First-principles data

Task: estimate the mBEEF result for Ba5Co5O14 in P-3m1.
Answer: max. atomic spin moment ms 2.947 μ_B

Task: estimate the MVS result for TiB(110) surface in Pnma (d_slab = 5.4 Å).
Answer: electronic DOS in a window of about ±0.2 eV centered on the Fermi energy 0.714 states/eV per atom

Task: estimate the HSE06 hybrid DFT result for the (11-20) surface of RbPtO6I in P312 (7.8 Å film).
Answer: mean nearest-neighbour distance 1.947 Å, film thickness (nucleus to nucleus) 7.762 Å and smallest interatomic separation 1.754 Å

Q: What does PET-OMat-S (machine-learned potential) give for a neutral Cr vacancy in TiTaCr4 in F-43m (24-atom cell, from the pure elements)?
A: The ΔEf is 3.01 eV.

Q: What does N12 give for Zn(Cd) (q = 0) (site 2 of 2) in ordered Cd0.5Zn0.5O in R3m (periodic cell with 32 atoms)?
A: The calculated largest energy gap near the Fermi level is 0.247 eV and the calculated HOMO-LUMO gap is 0.247 eV.

Q: What does r2SCAN meta-GGA give for V(Ga) (q = 0) (site 2 of 3) in Ga3Al2N2P3 in Cm (periodic cell with 30 atoms)?
A: The maximum host-atom displacement Δr_max is 0.387 Å.

Q: What does r2SCAN meta-GGA give for a neutral Ni-on-Co antisite (next to 10 Co and 2 Ni) in Co8Ni in I4/mmm (27-atom cell)?
A: The average nearest-neighbor outward relaxation at the defect site is 0.001 Å and the maximum host-atom displacement Δr_max is 0.008 Å.

Task: estimate the r²SCAN+rVV10 result for the (11-20) surface of Ti4SnC2Se in P-6m2 (8.0 Å film).
Answer: vacuum work function 3.91 eV

Task: estimate the r2SCAN meta-GGA result for Zn(Ti) (q = 0) (site 3 of 3) in Ti5Ir6Zn in C2/m (periodic cell with 24 atoms).
Answer: average nearest-neighbor outward relaxation at the defect site -0.007 Å and maximum host-atom displacement Δr_max 0.150 Å

Q: What does HISS give for Mo2GaC MAX phase(10-10) surface in P63/mmc (d_slab = 10.5 Å)?
A: The electronic DOS in a window of about ±0.2 eV centered on the Fermi energy is 0.457 states/eV per atom.

Task: estimate the optB88-vdW result for Mg2B in P-3m1.
Answer: electronic DOS in a window of about ±0.4 eV centered on the Fermi energy 0.304 states/eV per atom

Q: What does HSE06 hybrid DFT give for Sn substituting for Ta in TaP in I41md (1 in 18)?
A: The calculated HOMO-LUMO gap is 0.000 eV.

Task: estimate the HSE06+D3 result for a 2D form of ordered Hf0.6Zr0.4Se2 in C2/m (2-layer slab).
Answer: ionization potential (IP) 6.10 eV

Task: estimate the HSE06 hybrid DFT result for Ta(Mo) in ordered W0.5Mo0.5Si in P4mm (on 1 of 8 sublattice sites) (remark: doubtful: it includes the strain energy of another functional's geometry).
Answer: ΔE_sub 0.07 eV

Task: estimate the DFT-LDA result for NbAuAl(11-20) surface in P-6m2 (d_slab = 6.6 Å) (remark: doubtful: it includes the strain energy of another functional's geometry).
Answer: γ_surf 2.18 J/m2

Task: estimate the optB88-vdW result for Bi(Pb) (site 2 of 2) in Pb4CdTe5 in C2/m (on 1 of 12 sublattice sites) (remark: doubtful: it includes the strain energy of another functional's geometry).
Answer: ΔE_sub 0.82 eV

Q: What does r2SCAN meta-GGA give for H(i) (q = 0) in La2NiZnO6 in C2/m (periodic cell with 40 atoms)?
A: The total magnetization of the cell is 1 μ_B and the max. atomic spin moment ms is 0.831 μ_B.

Q: What does r2SCAN meta-GGA give for a neutral Ir-on-Ta antisite in TaNb5Ir2 in P-4m2 (32-atom cell, from the pure elements)?
A: The ΔEf is 0.13 eV.

Q: What does DFT-LDA give for the (010) surface of GaAlAsSb in Cm (13.3 Å film)?
A: The electronic DOS in a window of about ±0.2 eV centered on the Fermi energy is 0.357 states/eV per atom.

Q: What does r2SCAN meta-GGA give for As(Bi) in Pt5GaBi in P4/mmm (on 1 of 4 sublattice sites)?
A: The electronic DOS in a window of about ±0.4 eV centered on the Fermi energy is 0.334 states/eV per atom.

Q: What does r²SCAN+SOC give for Mg(Zr) (site 1 of 4) in Zr5Te6 in P-3m1 (on 1 of 15 sublattice sites) (remark: doubtful: it includes the strain energy of another functional's geometry)?
A: The ΔE_sub is 1.68 eV.

Q: What does HSE06 hybrid DFT give for Cl substituting for O (site 2 of 2) in NaFeO2 in Pc (1 in 16)?
A: The calculated largest energy gap near the Fermi level is 2.284 eV, the calculated HOMO-LUMO gap is 2.284 eV, the total magnetization of the cell is 1 μ_B and the max. atomic spin moment ms is 3.891 μ_B.

Q: What does rVV10 give for Hf3SnTe4 in I4mm?
A: The formation energy per atom is -0.38 eV per atom.

Task: estimate the PET-OMat-S (machine-learned potential) result for TiNbWAl in P4mm.
Answer: formation energy per atom -0.23 eV per atom

Task: estimate the DD-r²SCANH result for Cd3ZnS3Se in Cm.
Answer: calculated largest energy gap near the Fermi level 2.454 eV and calculated HOMO-LUMO gap 2.454 eV

Q: What does DFT (PBEsol) give for BaMn3As3(0001) surface in P63/m (d_slab = 8.2 Å)?
A: The mean nearest-neighbour distance is 2.459 Å, the film thickness (nucleus to nucleus) is 6.339 Å and the smallest interatomic separation is 2.246 Å.

Task: estimate the HSE06 hybrid DFT result for Ru7SSi8 in P1 (pair arrangement: intermediate).
Answer: calculated HOMO-LUMO gap 0.000 eV

Q: What does DFT (PBEsol) give for BaPt4Si4 in I4/m?
A: The cell volume per atom is 18.2 Å3/atom.

Task: estimate the DFT (PBEsol) result for O substituting for N in Hf3Zr2C4N in R-3m (1 in 4).
Answer: ΔE_sub -1.76 eV

Task: estimate the PET-MAD-S 1.6 (machine-learned potential) result for TaIrAl in P-62m.
Answer: cell volume per atom 15.5 Å3/atom

Task: estimate the HISS result for a (010) surface slab of MgCdHgS3 (thickness ≈ 8 Å, indexed as {100} in the underlying tetragonal cell).
Answer: electron affinity (EA) 3.92 eV

Q: What does DFT (PBEsol) give for Hf2WAlGa2 in C2/m?
A: The cell volume per atom is 16.9 Å3/atom.